We ran HSE06 ΔSCF on r2SCAN geometries on Sn on the Cd site (SnCd) in zinc-blende CdTe (charge 0, atom: Te with 3 Cd at 2.83 Å and 1 Sn at 3.06 Å, 3.1 Å from the defect) (remark: such values missed their lab check, which had only other elements) and found that its Te 3d core-level shift relative to the perfect crystal is -0.27 eV.
We ran HSE06 ΔSCF on r2SCAN geometries on a pair made of Si on the Ga site and Te on the P site (SiGa–TeP) in cubic GaP (charge 0, atom: Te with 3 Ga at 2.61 Å, part of the defect) (remark: such values missed their lab check, which had only other elements; one k-point can split like atoms by about 0.3 eV) and found that its Te 3d core-level binding energy shift relative to substitutional Te on the P site in charge state +1 is -0.79 eV.